DFT results

HSE06 hybrid DFT predicts that orthorhombic Ni$_5$Pd$_3$Cu$_4$Sn$_4$ (Pmmm) has a mean density of states in a window of roughly ±0.4 eV centred on E$_F$ of 0.388 states/eV per atom and an E$_{mix}$ (ref. Pd$_2$CuSn and Ni$_2$CuSn, both Pmmm) of 23.91 meV/atom. DFT (PBEsol) gives a phosphorus atom occupying a nitrogen lattice site (site 2 of 2) in hexagonal Nb$_7$C$_3$N$_4$ (P-6m2) (8.33% P doping) a mean density of states in a window of roughly ±0.4 eV centred on E$_F$ of 0.474 states/eV per atom. r2SCAN meta-GGA gives neutral aluminum on the iron site in cubic TaRuFeAl (F-43m) (32-atom supercell) (remark: doubtful: the moment doesn't fit the electron count, so bands are partly filled on this k-mesh) a calculated largest energy gap near the Fermi level of 0.442 eV and a calculated HOMO-LUMO energy gap ΔE$_{HL}$ of 0.000 eV. PET-OMAD-S (machine-learned potential) predicts that the (100) surface of BaAl2Sn2 (P4/nmm) (5.1 Å film) has a surface energy of 0.53 J/m^2. r2SCAN meta-GGA predicts that the neutral tantalum vacancy in orthorhombic TaW$_3$Mo$_4$ (Pmmm) (32-atom supercell) has an average outward breathing displacement of the defect's nearest neighbours of -0.033 Å and a displacement d$_{max}$ of the most displaced host atom of 0.038 Å. HSE06 hybrid DFT gives the (010) surface of Rb2HOBr (P21/m) (8.8 Å film) a distance between the top and bottom atomic planes of the slab of 7.942 Å and a shortest nearest-neighbor distance of 0.957 Å. r2SCAN meta-GGA gives the (100) surface of LaRhNiGa2 (P4/nmm) (4.3 Å film) an average nearest-neighbour interatomic distance of 2.443 Å, a distance between the top and bottom atomic planes of the slab of 3.271 Å and a shortest nearest-neighbor distance of 2.365 Å. DFT-LDA gives 1T-NbTe2 (P-3m1) a mean density of states in a window of roughly ±0.2 eV centred on E$_F$ of 0.640 states/eV per atom and a mean Fermi speed of 4.602 10⁵ m/s. HISS predicts that neutral iridium on the aluminum site in hexagonal Ta$_2$IrAl$_3$ (P6$_3$/mmc) (36-atom supercell) has a mean density of states in a window of roughly ±0.4 eV centred on E$_F$ of 0.421 states/eV per atom. r2SCAN meta-GGA predicts that a neutral Zn-on-Hf antisite in HfPd5Zn (P4/mmm) (28-atom cell, from the pure elements) has a formation enthalpy of 2.61 eV. DFT (PBEsol) gives a palladium atom occupying a copper lattice site in orthorhombic AgCu$_2$PS$_4$ (Pmn2$_1$) (substitution level 1/8) (remark: doubtful) a total spin moment m$_s$ of the cell of 0.447 μ_B and a highest spin moment of any atom of 0.147 μ_B. r2SCAN+rVV10 predicts that rhombohedral CoCuSn$_4$ (11-20) (R-3m) (d$_{slab}$ = 6.6 Å) has a surface energy of 0.95 J/m^2. HSE06 hybrid DFT gives the neutral calcium vacancy in orthorhombic CaLaCuSe$_2$Te (Cmcm) (36-atom supercell, elemental reference states) (remark: doubtful: it includes the strain energy of another functional's geometry) a formation enthalpy of 5.56 eV. r2SCAN meta-GGA gives a tin atom occupying an iron lattice site in monoclinic MgFe$_2$O$_4$ (P2/m) (substitution level 1/8) a ΔE$_{sub}$ of 1.27 eV. HSE06 hybrid DFT gives triclinic CuCo$_2$As$_2$O$_8$ (001) (P-1) (d$_{slab}$ = 18.7 Å) a calculated bandgap of 2.71 eV. HSE06 hybrid DFT predicts that a niobium atom occupying a vanadium lattice site in paramontroseite VO$_2$ (substitution level 1/8) has a mean density of states in a window of roughly ±0.4 eV centred on E$_F$ of 0.002 states/eV per atom, a total spin moment m$_s$ of the cell of 8 μ_B and a highest spin moment of any atom of 1.591 μ_B. DFT (PBEsol) gives the (11-20) surface of IrAg2CuAl4 (P3m1) (6.3 Å film) a calculated bandgap of 0.00 eV. PET-MAD-S 1.6 (machine-learned potential) gives rhombohedral Mg$_4$PtSi$_2$ (11-20) (R-3m) (d$_{slab}$ = 8.8 Å) a surface energy of 0.98 J/m^2. r2SCAN+rVV10 gives Li substituting for Si in Mn5Si3-type Zr5Si3 (P63/mcm) (1 in 12) a mean density of states in a window of roughly ±0.4 eV centred on E$_F$ of 0.564 states/eV per atom. HSE06 hybrid DFT predicts that monoclinic Pd$_8$InAl$_2$ (C2/m) has a calculated bandgap of 0.00 eV. BEEF-vdW predicts that trigonal CoPt$_2$Ni$_2$Si$_4$ (11-20) (P3m1) (d$_{slab}$ = 3.9 Å) has a mean density of states in a window of roughly ±0.2 eV centred on E$_F$ of 0.779 states/eV per atom. PBEsol+DMFT predicts that a lithium atom occupying a magnesium lattice site in monoclinic Mg$_2$MnO$_3$ (C2/m) (substitution level 1/8) has a largest screened d-shell local moment in the paramagnetic phase of 4.832 μ_B and a maximum equal-time d-shell moment of 4.848 μ_B. HISS predicts that cubic MnFeNiGa (110) (F-43m) (d$_{slab}$ = 6.0 Å) has a calculated bandgap of 0.00 eV. DFT (PBEsol) predicts that the neutral strontium vacancy (site 2 of 2) in orthorhombic Sr$_4$MoVO$_8$ (Cmmm) (28-atom supercell) (remark: doubtful) has a spin polarization around the Fermi energy of 45.37 % and a total spin moment m$_s$ of the cell of 2.338 μ_B. DFT (PBEsol) gives tetragonal GdFeSi (P4/nmm) a mean density of states in a window of roughly ±0.4 eV centred on E$_F$ of 0.917 states/eV per atom, a spin polarization around the Fermi energy of -5.25 % and a highest spin moment of any atom of 6.863 μ_B. DFT (PBEsol) predicts that hexagonal Zn$_3$S$_2$Te (10-10) (P6$_3$mc) (d$_{slab}$ = 3.4 Å) has a surface energy of 0.49 J/m^2. v2-sregTM predicts that a nitrogen atom occupying an oxygen lattice site in rhombohedral GdNiO$_3$ (R-3c) (16.7% N doping) has a mean density of states in a window of roughly ±0.4 eV centred on E$_F$ of 0.274 states/eV per atom, a spin polarization around the Fermi energy of 33.05 %, a total spin moment m$_s$ of the cell of 14.99 μ_B and a highest spin moment of any atom of 6.790 μ_B. DFT-LDA gives rhombohedral Co$_3$Ga$_2$Al$_2$ (R-3m) a mean density of states in a window of roughly ±0.2 eV centred on E$_F$ of 0.703 states/eV per atom. HSE06 hybrid DFT predicts that a (100) surface slab of SrAuP (thickness ≈ 8 Å, indices referred to the ordered cell, Hg substituted for the outermost Au) (remark: doubtful: this k-mesh is coarse for a metal) has an electron work function of 3.15 eV. HSE06 hybrid DFT predicts that Sr2AuN (No. 11) (remark: doubtful: it includes the strain energy of another functional's geometry) has a ΔH$_f$ of -0.56 eV/atom. HSE06 hybrid DFT gives a silver atom occupying a mercury lattice site in tetragonal ordered Mg$_{0.5}$Hg$_{0.5}$SiP$_2$ (I-4) (substitution level 1/5) (remark: doubtful: it includes the strain energy of another functional's geometry) a ΔE$_{sub}$ of 0.94 eV. HSE06 hybrid DFT predicts that orthorhombic Y$_2$IrSi (010) (Amm2) (d$_{slab}$ = 8.3 Å) has an electron work function of 3.50 eV.